DFT results

| Crystal | Space group | Case | Theory | Remark | Result |
|---|---|---|---|---|---|
| tetragonal ordered AuIn0.5Al1.5 | P-4m2, tetragonal | germanium atom occupying an indium lattice site (Ge_In), 1 in 4 | HSE06 | - | density of states within about 0.4 eV of the Fermi level 0.246 states/eV per atom |
| cubic NiIrSi | F-43m, cubic | gallium atom occupying a silicon lattice site (Ga_Si), 1 in 8 | rev-vdW-DF2 | - | density of states within about 0.4 eV of the Fermi level 0.471 states/eV per atom |
| tetragonal RhCr5 | P4/mmm, tetragonal | cobalt atom occupying a chromium lattice site (Co_Cr) (13-fold site), 1 in 20 | r2SCAN+rVV10 | doubtful | density of states within about 0.4 eV of the Fermi level 0.610 states/eV per atom; spin polarisation near the Fermi level 64.89 %; net spin moment of the cell 11.82 μB; largest spin moment on one atom 2.783 μB |
| rhombohedral Co3Hf2Sc2 | R-3m, rhombohedral | niobium atom occupying a scandium lattice site (Nb_Sc), 1 in 8 | r2SCAN | - | density of states within about 0.4 eV of the Fermi level 0.594 states/eV per atom |
| orthorhombic Pd3La2MgAs4 | C222, orthorhombic | silver atom occupying a palladium lattice site (Ag_Pd) (4-fold site), 1 in 9 | r2SCAN+rVV10+SOC | - | density of states within about 0.4 eV of the Fermi level 0.287 states/eV per atom |
| hexagonal Pd2Ge | P-62m, hexagonal | lead atom occupying a palladium lattice site (Pb_Pd) (11-fold site), 5.56% Pb | r2SCAN | - | density of states within about 0.4 eV of the Fermi level 0.248 states/eV per atom |
| orthorhombic Pt5Rh6Ta | Cmmm, orthorhombic | neutral vacant platinum site (Va_Pt) (site 2 of 3), 36-atom cell | r2SCAN | - | density of states within about 0.4 eV of the Fermi level 1.096 states/eV per atom |
| tetragonal InZn2La2 | P4/mbm, tetragonal | neutral vacant indium site (Va_In), 30-atom cell | r2SCAN | - | density of states within about 0.4 eV of the Fermi level 0.776 states/eV per atom |
| tetragonal ordered Mg0.5Zn1.5LaAl2 | P-4m2, tetragonal | neutral vacant aluminum site (Va_Al) (site 3 of 3), 30-atom cell | PBEsol+D3(BJ) | - | density of states within about 0.4 eV of the Fermi level 0.444 states/eV per atom |
| Y5Ir2Ga | Fmmm | Zn substituting for Ga, 1 in 4 | r2SCAN+SOC | - | density of states within about 0.4 eV of the Fermi level 0.836 states/eV per atom |
| Co4NiCu | P3m1 | Fe substituting for Co (site 4 of 8), 4.17% Fe | HISS | doubtful: the cell isn't fully relaxed | density of states within about 0.4 eV of the Fermi level 0.237 states/eV per atom; spin polarisation near the Fermi level -9.86 %; net spin moment of the cell 55.05 μB; largest spin moment on one atom 3.425 μB |
| L10 AuCu | P4/mmm | Ge substituting for Au, 1 in 16 | r2SCAN | - | density of states within about 0.4 eV of the Fermi level 0.283 states/eV per atom |